According to transition-state theory on rev-vdW-DF2//r²SCAN+rVV10 (no better than guessing on published processes), the initial uptake of MoOF4 after the inhibitor acetylacetone (enol) (100 Pa; a layer with a one-molecule gap in each cell wherever it stays) on bare W(110) surface versus an amorphous Si3N4 surface with 4.3 NH2 per nm² and 4.3 NH per nm² (10 Pa precursor partial pressure) (remark: this method missed its lab check on sticking probabilities; first steps on ideal surfaces, not a film's selectivity; one patch of a glass that a learned potential made; the slab has a lower form; this approach missed its lab check on selectivity; uptake on W(110) may be too high) has a log10 of the uptake rate on W(110) over that on Si3N4 (250 °C) of 0.0, a log10 of the uptake rate on W(110) over that on Si3N4 (400 °C) of 0.1 and a log10 of the uptake rate on W(110) over that on Si3N4 (550 °C) of 0.2.